DFT (r2SCAN) run on Al₃PSb₂ (I4̄m2), (110) in-plane biaxial strain of +0.5% (remark: without LO-TO splitting) finished: maximum zone-center phonon frequency (no LO-TO splitting) = 388 cm-1
hybrid DFT (HSE06) run on Li₂SiS₃ (Cc) finished: formation energy = -1.17 eV atom⁻¹